First-principles data

Compound, Symmetry, System, Theory, Result
Pb3S2Se, "I4/mmm, No. 139", "(001) biaxial strain, ε = +0.8%", PBEsol, harmonic average of the effective mass of holes over crystal directions 0.142 m_e
bismuth sulfide (Bi2S3), -, "two-dimensional structure, biaxially strained in plane by +1%", PBE0@PBE, conduction band minimum below the vacuum level 4.98 eV
TaWAl, P-6m2, -, PBEsol, density of states at the Fermi energy 0.623 states/eV per atom; average vF 4.895 10⁵ m/s
EuZrO2S, P4/mmm, -, MACE-MPA-0 (machine-learned potential), compression modulus 83 GPa